Calculated properties

crystal & space group & system & theory & minimum Br–Mo interatomic distance in charge state 0 [Å] & Br displacement from the ideal lattice site, charge state 0 [Å] & minimum Br–Mo interatomic distance in charge state -1 [Å] & Br displacement from the ideal lattice site, charge state -1 [Å] \\
\hline
2H-MoSe2 & P63/mmc & Br on Se's site & DD-RSH-CAM & 2.57 & 0.08 & 2.66 & 0.14 \\